Calculated properties

[optB88-vdW//rev-vdW-DF2] reaction H2* → 2 H* on Si-terminated MnP-type RhSi(011) (axes b < a < c) (remark: not checked against measurements): reaction energy with each species adsorbed separately = -0.55 eV
[PBEsol (partly with r2SCAN force constants) + T-matrix] α-gallium mononitride, magnesium interstitial, charge +2 (remark: not checked against measurements; the defect's scattering is probably a little low; a weak resonance can come from the cell's size): resonant frequency of phonon–defect scattering = 7.5 THz
[DFT (r2SCAN)] interstitial H in amorphous In-Ga-Zn-O with an In:Ga:Zn atomic ratio of 2:1:3, charge -1, with H bonded to Zn at 1.67 Å, In at 1.96 Å, and 2.57 Å from the nearest O (remark: a learned potential made the glass; this method's wavenumbers just missed their lab check): highest harmonic vibrational frequency of H = 1561 1/cm, net Bader charge of H = -0.47 e
[hybrid DFT (HSE06)] substitutional nitrogen impurity (N_O) in amorphous In-Ga-Zn-O of composition In:Ga:Zn = 1:1:2, at an O site originally bonded to Ga at 1.90 Å, Zn at 2.08 Å, In at 2.09 Å, Zn at 2.25 Å (remark: a learned potential made the glass; not checked against measurements, and a related check on crystals missed; one site in one model): (+/−) transition level above the valence band = 0.98 eV
[LAK on r2SCAN geometries] low-density amorphous structure of InGaZnO₄ at 5.53 grams per cubic centimetre, Zn atom (bonded to 4 O; 2.50 Å from the defect) at interstitial H (charge +1; as a hydroxyl; nearest metals Zn at 2.5 Å, Ga at 2.5 Å, Zn at 2.5 Å, Ga at 2.7 Å and Zn at 3.0 Å) (remark: such values missed their lab check; a learned potential made the glass; the sign means little, as η is near 1): ⁶⁷Zn C_Q = 26.4 MHz
[PBE0-D3(BJ)/SMD//B3LYP-D4 with no outer waters] aqueous conversion of [WO2F2(H2O)2] (distorted octahedral, singlet) to [WOF2(OH)2(H2O)] (octahedral, singlet), balanced by liquid water (remark: not checked against measurements): ΔG° at 25 °C = 3.3 kJ mol⁻¹
[DFT (r2SCAN)] HfO₂ in the tetragonal P42/nmc structure with Sc replacing 12.5% of the cations, charge-balanced by vacancies on 3.12% of the O sites, clamped to the polar phase's (111) plane at 0% biaxial strain, in its own lowest orientation, one quasi-random Hf28Sc4O62 cell (remark: the same calculation in r2SCAN+rVV10 missed its lab check; the tetragonal cell is distorted, and is tetragonal only on average): mean static relative permittivity at constant strain = 33.2, static permittivity normal to the film at fixed strain, with its fourfold axis at about 55° to the film's normal = 28.5, lowest eigenvalue of the clamped static dielectric tensor = 19.8, intermediate principal static dielectric constant (strain-clamped) = 32.9, highest principal static relative permittivity at constant strain = 46.8
[rev-vdW-DF2] 4H-SiC(0001), with one OH on each top Si atom, ordered monolayer of the silanetriol C8H20O3Si (O-H* + R-Si(OH)3 → O-Si(OH)2R* + H2O, R = octyl), 4.07 molecules per nm², 1 per cell (remark: this kind of calculation missed its lab check; on the hexagonally stacked one of this polytype's two terraces; such changes were mostly too negative; the silanes aren't cross-linked): work function change upon coating (vacuum level shift, no band bending) = 0.40 eV
[transition-state theory on optB88-vdW//r2SCAN+rVV10] TiN(100) (clean surface), reaction RuO4 → RuO3* + O* at a full inhibitor layer of bis(dimethylamino)dimethylsilane (bound by SiMe2(NMe2)2 → SiC4H12N* + C2H6N*; 1.1 per nm²), less one molecule per cell,, 1.78 nm² cell, gas at 10 Pa (remark: not checked against measurements; from a constrained structure, not a true saddle; its electronic state is in doubt; other bonds change too; with estimated vibrations): log10(k_rev/s⁻¹) at 250 °C = -1.9, log10 of the probability of reaction per gas-surface collision at 250 °C = 0.0
[B2GP-PLYP-D3(BJ)//ωB97X-D3(BJ)] gaseous Ru(OH)3, name: trihydroxoruthenium (remark: not checked against measurements; a ground state's spin is unsure): adiabatic electron affinity = 1.44 eV, anion VDE = 1.50 eV
[r2SCAN+rVV10] pristine NiSi(010) in the Pnma setting with b as the smallest lattice parameter, N atom (bonded to 2 H and N) of intact adsorbed N2H4, coverage 0.89 per nm² (remark: the thin slab distorts; the surface is metastable, as it has a lower form; at best metastable, as a reacted form is lower): shortest N-H bond distance = 1.02 Å, length of the longest nitrogen–hydrogen bond = 1.03 Å, bonded N–N distance = 1.46 Å, z coordinate relative to the highest non-hydrogen atom of the slab without adsorbate = 2.5 Å
[r2SCAN+rVV10] hydroxylated wurtzite ZnO(0001), with 5.6 bridging OH per nm², etch step *Zn + *OH + HF(g) → *Zn-F + H2O(g) (HF turning OH into H2O), 1.08 nm² cell (remark: not checked against measurements; a higher saddle may lie on the way; the polar slab has an unscreened field; the saddle covers only a later part of the step): ΔE‡ relative to the initial state = 0.19 eV, transition-state energy vs. reactants at infinite separation = -1.24 eV, maximum energy climb along the path through desorption, from any state to a later one = 0.98 eV
[DFT (r2SCAN)] diamond cubic Si (space group Fd-3m), Ag on Si's site, net spin 1 μB at charge 0 and 2 μB at charge -1 (remark: the spin is unsure; such barriers missed their lab check, and real ones can be far lower): Eb (Marcus), electron capture, q = 0 = 0.27 eV
[transition-state theory on rev-vdW-DF2//r2SCAN+rVV10] dried non-crystalline SiO₂ featuring exposed, strained Si sites and free OH groups at an areal density of 1.4 nm⁻², PH3 adsorbed, 1.45 nm² cell, gas at 10 Pa (remark: not checked against measurements; one patch of a glass that a learned potential made; the slab has a lower form): log10 of the equilibrium fractional coverage of the molecular (non-dissociated) precursor state at 250 °C, ignoring its reactions = -6.4
[transition-state theory on r2SCAN+rVV10] clean (110) facet of Mo, reaction MoCl5 → MoCl4* + Cl* at a full inhibitor layer of acetylacetone (enol) (bound by Hacac → C5H7O2* + ½ H2; 3.3 per nm²), 1.54 nm² cell, gas at 10 Pa (remark: not checked against measurements; a product has no bond to the surface, and might desorb; each molecule is taken to wait as the bound ion; from a constrained structure, not a true saddle; the adsorbed precursor is ionized, so this holds only at about one per cell; the product can fall back, so it assumes a further step that takes 1 s; the top may be a constrained point on the way into the layer; with estimated vibrations): log10 of net reaction events per site per second at 250 °C, disregarding competing reactions = -4.8, log10 of net reaction events per site per second at 400 °C, disregarding competing reactions = -4.1, log10 of net reaction events per site per second at 550 °C, disregarding competing reactions = -5.4
[rev-vdW-DF2 on r2SCAN+rVV10 geometries] a-Al₂O₃, reaction Al-O + H2 → Al-H + H-O of one molecule with one Al-O bond, at one 1.79 Å bond picked as typical, with the attacked Al bonded to 5 O, and the leaving O to 3 Al at angles of 121° and 129° to the bond (remark: barely checked against measurements; a learned potential made the glass; probably about 0.2 eV too low, to judge by coupled cluster on molecules; the search is unsure in glasses with a metal; includes the molecule's move from another atom, where it may react more easily; the attacked bond doesn't fully break; a higher saddle may lie on the way): reaction barrier measured from the molecule's most stable state beside the bond = 1.65 eV